{"formula": "La2Ni3P4", "sg": "P-4m2", "xc": "r2SCAN", "colour parameter L*": 72, "a* value": 2, "CIELAB yellow-blue coordinate b*": 2, "CIE 1976 a,b chroma": 3}
{"formula": "hexagonal InCdY", "sg": "P63mc, hexagonal", "xc": "r2SCAN", "absolute value of eQV_zz/h at the indium nucleus [MHz]": 107, "highest-frequency In NQR line [MHz]": 17.8}
{"formula": "cubic RuNb15", "sg": "Pm-3m, cubic", "xc": "r2SCAN", "unscreened plasma frequency [eV]": 6.78, "Fermi velocity vF (rms) [×10⁵ m/s]": 5.11, "λ × ρ0 [×10⁻¹⁶ Ω m²]": 6.17}
{"formula": "tetragonal Ga4Cu3IrSr2", "sg": "P-4m2, tetragonal", "xc": "r2SCAN", "formation energy per atom [eV/atom]": -0.39}
{"formula": "PtGe", "sg": "C2/m", "xc": "r2SCAN", "unscreened free-carrier plasma energy ħω_p [eV]": 5.53, "minimum unscreened plasma energy over polarizations [eV]": 3.68, "energy of the lowest-lying plasmon [eV]": 18.37, "localized surface plasmon resonance quality factor −ε1/ε2 at 633 nm": 0.21, "solar absorptance of an opaque sample [%]": 38, "luminous transmittance of a 10 nm thick film [%]": 25}
{"formula": "tetragonal CuPtRhTa", "sg": "I-4m2, tetragonal", "xc": "r2SCAN", "average Bader volume per Ta atom [Å³]": 12.3, "average Bader volume per Rh atom [Å³]": 15.9, "average Bader volume per Pt atom [Å³]": 18.4, "average Bader volume per Cu atom [Å³]": 11.2}
{"formula": "orthorhombic RuLa5Si2", "sg": "Pbam, orthorhombic", "xc": "r2SCAN", "colour parameter L*": 76, "a* value": 2, "CIELAB yellow-blue coordinate b*": -1, "CIE 1976 a,b chroma": 2}
{"formula": "monoclinic Sc6TeSe2S3", "sg": "C2/m, monoclinic", "xc": "HSE06", "calculated band gap including spin-orbit coupling [eV]": 0.00}
{"formula": "monoclinic Rh2Zr6Hf", "sg": "C2/m, monoclinic", "xc": "r2SCAN", "colour parameter L*": 81, "a* value": 0.00, "CIELAB yellow-blue coordinate b*": 4, "CIE 1976 a,b chroma": 4}
{"formula": "orthorhombic Zn2La3Ca", "sg": "Pmc21, orthorhombic", "xc": "r2SCAN", "bulk elastic modulus [GPa]": 33}
{"formula": "Mg3Hg2Se5", "sg": "I-4m2", "xc": "r2SCAN+rVV10", "C11 [GPa]": 77.2, "C12 [GPa]": 32.4, "C13 [GPa]": 46.1, "C33 [GPa]": 60.4, "C44 [GPa]": 22.5, "C66 [GPa]": 8.8}
{"formula": "monoclinic YPb2LiTe4", "sg": "P2/m, monoclinic", "xc": "r2SCAN + SOC", "SOC-induced valence-band spin splitting [meV]": 0.00, "linear-in-k valence-band spin-splitting parameter [eV Å]": 0.00, "CB spin splitting [meV]": 0.00, "linear spin-splitting coefficient of the conduction band [eV Å]": 0.00}
{"formula": "trigonal IrFeYO6", "sg": "P-31c, trigonal", "xc": "r2SCAN+U", "calculated min. direct gap [eV]": 0.77, "calculated band gap including spin-orbit coupling [eV]": 0.17}
{"formula": "rhombohedral Ga4Cu2NiSr", "sg": "R-3m, rhombohedral", "xc": "r2SCAN", "shear modulus of elasticity [GPa]": 37.6, "E [GPa]": 97.3, "ν": 0.30, "density [g/cc]": 6.68, "incompressibility K [GPa]": 77.1, "universal anisotropy factor AU": 2.2}
{"formula": "cubic Sn4CuS8", "sg": "F-43m, cubic", "xc": "r2SCAN", "⟨q_Bader⟩(Cu) [e]": 0.61, "⟨q_Bader⟩(Sn) [e]": 1.58, "⟨q_Bader⟩(S) [e]": -0.87}
{"formula": "monoclinic Sc6SiP2Te3", "sg": "C2/m, monoclinic", "xc": "r2SCAN", "worst-axis ρ0λ [×10⁻¹⁶ Ω m²]": 50.6}
{"formula": "tetragonal Ir2TiHfLi2Ge2", "sg": "P-4m2, tetragonal", "xc": "r2SCAN shifted to the HSE06 gap", "calculated absorption edge offset above Eg [eV]": 0.63, "direct absorption edge (α = 10 μm⁻¹) [eV]": 2.58, "optical absorption coefficient for vertical transitions at a wavelength of 589 nm [per μm]": 0.00, "ideal solar cell efficiency η (thickness L = 0.5 μm, direct absorption) [%]": 9.9}
{"formula": "CaBr4", "sg": "P-1", "xc": "r2SCAN+rVV10 shifted to the HSE06 gap", "refractive index (589 nm, 27° from c)": 1.80, "refractive index for 589 nm light polarised at an angle of 47° to the b-axis": 1.81, "n (λ = 589 nm, E at 42° to a)": 3.35}
{"formula": "monoclinic PdNiO3", "sg": "C2/c, monoclinic", "xc": "HSE06", "maximum absolute local magnetic moment on Ni (atomic-sphere integration) [Bohr magnetons]": 1.61}
{"formula": "cubic Y4Te3", "sg": "I-43d, cubic", "xc": "r2SCAN+rVV10", "unscreened plasma frequency [eV]": 1.01, "Fermi velocity vF (rms) [×10⁵ m/s]": 2.14, "λ × ρ0 [×10⁻¹⁶ Ω m²]": 110}
{"formula": "orthorhombic Cu2Si", "sg": "Immm, orthorhombic", "xc": "r2SCAN", "reflectance (λ = 450 nm) [%]": 62, "reflectance (λ = 550 nm) [%]": 68, "reflectance (λ = 633 nm) [%]": 64, "reflectance (λ = 650 nm) [%]": 65}
{"formula": "C19H10BrCl3O", "sg": "P-1", "xc": "r2SCAN+rVV10", "electric field gradient Vzz at O [×10²¹ V/m²]": -17.8, "η of the EFG at O": 0.24, "absolute value of eQV_zz/h at the oxygen nucleus [MHz]": 11.0, "highest-frequency O NQR line [MHz]": 3.27, "electric field gradient Vzz at Br [×10²¹ V/m²]": 73.2, "η of the EFG at Br": 0.12}
{"formula": "TlBi2O4Br", "sg": "P4/mmm", "xc": "r2SCAN", "calculated min. direct gap [eV]": 2.43, "calculated band gap including spin-orbit coupling [eV]": 1.59}
{"formula": "tetragonal BaK2SiTe4", "sg": "I-42m, tetragonal", "xc": "r2SCAN + SOC", "valence-band ΔSO [eV]": 0.42, "SOC-induced valence-band spin splitting [meV]": 6, "linear-in-k valence-band spin-splitting parameter [eV Å]": 0.21, "CB spin splitting [meV]": 0.00, "linear spin-splitting coefficient of the conduction band [eV Å]": 0.05}